Simulation summary

the gas-phase reaction MoBr4 → MoBr3 + Br / a collision-limit estimate on r2SCAN-D4//PBE0-D3(BJ) with Lindemann falloff (remark: not checked against measurements) / log10 of an upper bound on the rate constant in s⁻¹ (300 °C, in 100 Pa of N2): -11.4
gas-phase reaction Ti(N(CH3)2)2Cl2 → Ti(N(CH3)2)2Cl + Cl / a collision-limit estimate on r2SCAN-D4//PBE0-D3(BJ) with Lindemann falloff (remark: not checked against measurements) / log10 of an upper bound on the rate constant in s⁻¹ (300 °C, in 100 Pa of N2): -24.9